Calculated properties

Nb3ZrC3 in R3m, No. 160, at 4.5 gigapascals by HSE06 => volume per atom 13 A^3/atom
WZr2N3 in C2/m, No. 12 by HSE06 => volume per atom 11 A^3/atom